Formula; Symmetry; System; Functional; Remark; Result
OH on graphite(0001); -; undissociated, 0.77 molecules/nm²; RPBE-D3//r²SCAN+rVV10; not checked against measurements; adsorption energy (negative if bound) -0.58 eV
diamond cubic silicon; -; S–F defect pair (S_Si–F_i), charge 0, spin 1/2, about Cs symmetry, nucleus: Si with 4 Si at 2.36 to 2.37 Å, 8.06 Å from the atom with the most spin; hybrid DFT (HSE06); "probably depends on the cell's size; sensitive to the k-mesh; the isotropic part lacks core polarization"; "Si-29 contact hyperfine constant -19.8 MHz; silicon-29 dipolar hyperfine coupling constant (A∥ − A_iso)/2 -0.28 MHz"
NiI2 on the Ni/Si-terminated NiSi(010) surface (b < a < c setting); -; -; detailed balance with unit sticking on rev-vdW-DF2; this method missed its lab check on binding energies; "log10 of the desorption rate constant in s⁻¹ at 200 °C -28.8; log10 of the desorption rate constant in s⁻¹ at 300 °C -20.7; log10 of the desorption rate constant in s⁻¹ at 400 °C -15.1"
amorphous Ga-Zn oxide (Ga:Zn = 1:2); -; "Ga atom (neighbours O at 1.85, 1.90 and 1.92 Å; nearest metal Zn at 2.87 Å; 1.64 Å from the defect) with the most spin in its sphere at an O vacancy (charge +1; the missing O was bonded to 1 Ga and 2 Zn; nearest metals Ga at 1.6 Å, Zn at 1.9 Å, Zn at 2.1 Å, Ga at 2.9 Å and Zn at 3.4 Å)"; LAK on r²SCAN geometries; "a learned potential made the glass; this form is never the stable one in HSE06"; "N_s↑ − N_s↓ in the atom's PAW sphere 0.132 electrons; p contribution to the atom's net spin in its projector augmented-wave (PAW) sphere 0.121 electrons; atomic d spin population ρ_d within the PAW radius 0.002 electrons"
an O vacancy with added H near the interface of amorphous Al2O3 on β-Ga2O3(-201); -; 3.3 Å into the β-Ga2O3 from interface 1; hybrid DFT (HSE06); "one site in one model; the passivant doesn't stay bonded at the defect; not checked against measurements"; passivation reaction energy (negative if exothermic) exchanging atoms with H2 molecules (Fermi level at mid-gap of β-Ga2O3) -0.32 eV
Cl diffusion along the coincidence interface of Mo(110) with Si-terminated 3C-SiC(111); -; 6:5 surface unit cells, twist angle 19.5°, in-plane strain in SiC of 2.3% and 0.2%; DFT (r2SCAN); "this method missed its lab check; an idealized interface"; "migration energy of the substitutional chlorine–molybdenum vacancy complex along [-111] 2.78 eV; E_m(Cl_i) along [-111], interstitial or interstitialcy 1.57 eV; E_m(Cl_i) along [1-12], interstitial or interstitialcy 2.04 eV"
LaF3 surface with (0001) orientation; -; ligand transfer F* + AlCl2(CH3) → Cl* + AlFCl(CH3), which hands Cl to a top La atom (originally bonded to 9 F), surface unit cell of 1.33 nm²; transition-state theory on rev-vdW-DF2//r²SCAN+rVV10; "r2SCAN+rVV10 missed its lab check on barriers; a higher saddle may lie on the way; a lower path may exist; other bonds change too; the products lie above the transition state"; "log10 of the unimolecular rate constant in s⁻¹ at 150 °C, adsorbed state to transition state 1.8; log10 of the unimolecular rate constant in s⁻¹ at 250 °C, adsorbed state to transition state 3.8; log10 of the unimolecular rate constant in s⁻¹ at 350 °C, adsorbed state to transition state 5.1"
gas-phase formation of BH2CH3 and AlH2(CH3) from BH(CH3)2 and AlH3 via ligand exchange; -; -; collision-limit rate theory on PBE0-D3(BJ)//ωB97X-D3(BJ); "not checked against measurements; no saddle was found, and the real rate may be far lower; the pair may be trapped as a complex"; "log10 rate constant (upper bound, cm3 molecule-1 s-1, 100 °C, high-P limit) -10.0; log10 rate constant (upper bound, cm3 molecule-1 s-1, 200 °C, high-P limit) -9.7; log10 rate constant (upper bound, cm3 molecule-1 s-1, 300 °C, high-P limit) -9.5; log10 rate constant (upper bound, cm3 molecule-1 s-1, 400 °C, high-P limit) -9.4"
the gas-phase dissociative electron attachment e⁻ + NbF5(SMe2) → NbF4(SMe2)⁻ (as loosely held pieces) + F; -; -; PBE0-D3(BJ)//ωB97X-D3(BJ); not checked against measurements; 0 K thermochemical limit for the reaction 4.38 eV
clean (100) surface of TiN; -; W atom (bonded to O and 4 Cl, and to N of the surface) of intact adsorbed WOCl4, adsorption density 0.86 nm⁻²; r²SCAN+rVV10; -; "d(W–O) 1.79 Å; d_min(W–Cl) 2.35 Å; largest bonded W–Cl distance 2.56 Å; bond length between adsorbate W and surface N 2.14 Å; height above the topmost non-hydrogen atom of the adsorbate-free surface 2.2 Å"
reaction Ni(acac)2* → Ni(CH3C(O)CC(CH3)O)(acac)* + H* on Al/Ni-terminated NiAl(110) precovered with 3.0 C2H5 per nm²; -; 1.64 nm² cell, acac: acetylacetonate; harmonic transition-state theory on RPBE//rev-vdW-DF2; "may be too fast, as any rise to the separated fragments isn't counted; the reactant is unbound in this method, so this means little"; "base-10 logarithm of the forward reaction rate constant in s⁻¹ at 200 °C -15.0; base-10 logarithm of the forward reaction rate constant in s⁻¹ at 300 °C -10.5; base-10 logarithm of the forward reaction rate constant in s⁻¹ at 400 °C -7.2"
zirconium orthosilicate; I41/amd, no. 141; N–N defect pair (N_O–N_O), charge +1, spin 1/2, about C1 symmetry, nucleus: Zr with 6 O at 2.06 to 2.42 Å and 2 N at 2.16 to 2.25 Å, 2.16 Å from the atom with the most spin; hybrid DFT (HSE06); a lower, rearranged state exists; "C_Q(⁹¹Zr) -33.8 MHz; asymmetry parameter η 0.52; local spin population from Voronoi analysis 0.007 electrons; N_s↑ − N_s↓ in the atom's PAW sphere -0.001 electrons; l = 1 component of the spin population in the atom's PAW sphere 0.001 electrons; N_d↑ − N_d↓ in the atom's PAW sphere 0.003 electrons"